Within HSE06, Nb_Hf–Al_Hf in baddeleyite-type hafnium oxide (charge -1, spin 1/2, about C1 symmetry, nucleus: Hf with 7 O at 2.04 to 2.26 Å, 3.47 Å from the atom with the most spin) is found to have a net unpaired spin inside the atomic Voronoi polyhedron of 0.004 electrons and an atomic d spin population ρ_d (PAW sphere) of 0.003 electrons.
Within HSE06, Ca on Zr's site next to Cl on O's site in monoclinic ZrO2 (P21/c) (charge -2, spin 1/2, on the O site with 3 Zr at a mean 2.09 Å, about C1 symmetry, nucleus: Zr with 7 O at 2.07 to 2.29 Å, 3.11 Å from the atom with the most spin) is found to have a net unpaired spin inside the atomic Voronoi polyhedron of 0.186 electrons, a net s-electron spin within the atom's projector augmented-wave sphere of 0.013 electrons, a p-projected spin magnetization within the atom's PAW sphere of 0.001 electrons, an atomic d spin population ρ_d (PAW sphere) of 0.129 electrons and a f component of the site's PAW-sphere spin magnetisation of 0.001 electrons.
Within r²SCAN on HSE06 geometries, B on C's site next to B on Si's site in 3C-SiC (F-43m) (3C polytype, charge -1, spin 1/2, about C3v symmetry, nucleus: C with 4 Si at 1.88 to 1.90 Å, 6.09 Å from the atom with the most spin, mean of 3 alike) is found to have a net unpaired spin inside the atomic Voronoi polyhedron of 0.012 electrons.
Within PBEsol on HSE06 geometries, N_O–F_O in ordered Hf0.5Zr0.5O2 (Pc) (polar orthorhombic phase, Hf and Zr in alternate (001) planes, charge -1, spin 1/2, on the O site with 1 Hf and 2 Zr at a mean 2.11 Å and the O site with 2 Hf and 2 Zr at a mean 2.19 Å, about C1 symmetry, nucleus: F with 2 Zr at 2.17 to 2.33 Å and 1 Hf at 2.25 Å, part of the defect, 2.17 Å from the atom with the most spin) is found to have a net unpaired spin inside the atomic Voronoi polyhedron of 0.014 electrons.
Within r²SCAN on HSE06 geometries, S_Si–As_Si in silicon (Si) (charge 0, spin 1/2, about Cs symmetry, nucleus: Si with 4 Si at 2.36 to 2.37 Å, 5.88 Å from the atom with the most spin, mean of 2 alike) (remark: the cell is far too small for this state) is found to have a net unpaired spin inside the atomic Voronoi polyhedron of 0.009 electrons.